First-principles data

Crystal & Space group & System & Method & m$_{e}$* [mₑ] \\
\hline
manganite (HMnO$_{2}$) & - & under an applied pressure of 4 GPa & PBE+U & 1.56 \\
Na4GeCS6 & Cm & - & PBE+D3(BJ) & 1.40 \\